HSE06 predicts that W on Hf's site in HfO2 in Pca21 (charge +1, spin 1/2, about C1 symmetry, nucleus: W with 7 O at 1.93 to 2.20 Å, part of the defect and with the most spin) (remark: transition-metal guests' couplings missed their lab check; much of the isotropic part may be the PAW potential's error; the PAW potential made test molecules' isotropic parts too large; the electron may be partly the host's own; the orbital term is left out, and may be large; the isotropic part lacks core polarization; in a test radical the isotropic part was over 25% off the all-electron value) has a ¹⁸³W Fermi contact coupling a<sub>iso</sub> of -177 MHz. HSE06 predicts that a W<sub>Sn</sub> center in cassiterite (SnO<sub>2</sub>) (charge +1, spin 1/2, about D2h symmetry, nucleus: W with 6 O at 1.95 to 1.99 Å, part of the defect and with the most spin) (remark: transition-metal guests' couplings missed their lab check; sensitive to the k-mesh; much of the isotropic part may be the PAW potential's error; the PAW potential made test molecules' isotropic parts too large; the orbital term is left out, and may be large; the isotropic part lacks core polarization; in a test radical the isotropic part was over 25% off the all-electron value) has a ¹⁸³W Fermi contact coupling a<sub>iso</sub> of -98.3 MHz.